{"formula": "InAl2NAs2", "sg": "Cm", "case": "S substituting for N, 1 in 6", "xc": "DFT-PBEsol", "substitutional energy [eV]": -0.56}
{"formula": "BaYCuSe3", "sg": "P21/m", "xc": "HISS", "remark": "doubtful", "reciprocal of the direction-averaged inverse hole effective mass [m₀]": 0.728}
{"formula": "MgSc5Ir4", "sg": "P4/mmm", "case": "(110) slab, 8.9 Å thin film", "xc": "optB88-vdW", "remark": "doubtful: it includes the strain energy of another functional's geometry", "E_surf [J/m2]": 1.69}
{"formula": "In3Ga2N5", "sg": "I-4m2", "case": "Cd substituting for In (site 2 of 2), 1 in 15", "xc": "DFT-r2SCAN", "substitutional energy [eV]": 2.32}
{"formula": "ScSbSe2Te", "sg": "P1", "case": "point defect Br_Te (next to 2 Sb and 1 Sc), 1 of 6 replaced", "xc": "rVV10", "substitutional energy [eV]": -0.22}
{"formula": "SrRhZn", "case": "slab model of the (100) surface, thickness: approx. 9 Å, indexing: ordered cell, substitution: Cu for outermost Rh", "xc": "rVV10", "electron work function [eV]": 3.32}
{"formula": "1T-SnSe2", "sg": "P-3m1", "case": "point defect Te_Se, 1 of 18 replaced", "xc": "MS-B86bl", "remark": "doubtful: it includes the strain energy of another functional's geometry", "substitutional energy [eV]": 0.40}
{"formula": "WMo3S4Se4", "sg": "Pmm2", "case": "neutral Se vacancy (next to 2 Mo and 1 W), 24-atom cell", "xc": "r2SCAN50", "calculated largest gap near EF [eV]": 2.616, "calculated HOMO-LUMO gap [eV]": 2.616}
{"formula": "TiCu3Al2", "sg": "P63/mmc", "xc": "DFT-PBEsol", "stiffness matrix element C33 [GPa]": 234.0, "stiffness matrix element C44 [GPa]": 56.86, "polycrystalline Poisson's ratio ν (Hill average)": 0.298, "longitudinal sound speed in the polycrystalline material [km s⁻¹]": 6.095, "polycrystalline transverse sound velocity [km s⁻¹]": 3.272, "elastic Debye temperature θD [K]": 458.5}
{"formula": "CoPt2O6", "case": "slab model of the (10-10) surface, approximately 13 Å thick, indexed in the unit cell of the ordered structure", "xc": "BEEF-vdW", "electron work function [eV]": 6.22}
{"formula": "TiTa2Ru4Al", "sg": "R-3m", "case": "(11-20) slab, 10.9 Å thin film", "xc": "DFT-HSE06", "remark": "doubtful: it includes the strain energy of another functional's geometry", "E_surf [J/m2]": 2.72}
{"formula": "Ta3Mo2", "sg": "R-3m", "case": "neutral point defect V_Ta (next to 6 Mo and 8 Ta), 35-atom simulation cell", "xc": "r2SCAN-L", "density of states N(E) averaged over approximately EF ± 0.4 eV [states/eV per atom]": 0.869}